Computed values

## Zr(NEtMe)4 adsorbed on TiN(111), with a full layer of O in the places of the next N, coverage 0.68 per nm², intact
rev-vdW-DF2 results
remark: an idealized termination; a bond of the surface opens
shortest N-Ti bond length between adsorbate and surface: 2.05 angstrom